DFT results

- Y2Co2Zn (Immm), (100) surface, 6.1 Å film: PBEsol work function Φ 3.62 eV
- KNaCu2Te2 (P-3m1), (11-20) surface, 8.8 Å film: r²SCAN+SOC (remark: doubtful: it includes the strain energy of another functional's geometry) surface formation energy 0.43 J/m^2
- Al2LaY (P4/mmm), Ga substituting for Al, 1 in every 16 substituted: r2SCAN substitution energy -0.43 eV
- Au3Lu (Pmmn), (100) surface, d_slab = 9.8 Å: HSE06 theoretical energy gap 0.00 eV
- O6Os2Sr (P-31m), (10-11) surface, d_slab = 10.2 Å: MACE-MPA-0+D3(BJ) (machine-learned potential) surface formation energy 1.00 J/m^2
- ZnN4H8Cl2 (C2/m): HSE06 theoretical widest band gap in the vicinity of the Fermi level 6.239 eV, theoretical energy of the lowest unoccupied state relative to the highest occupied state 6.239 eV
- Ba5Cd5Zn (Amm2): r2SCAN enthalpy of formation -0.28 eV atom⁻¹
- Ni2Pt, slab cut parallel to the (001) plane, thickness of about 11 Å, with substitution of the outermost Ni by Fe: r2SCAN work function Φ 5.12 eV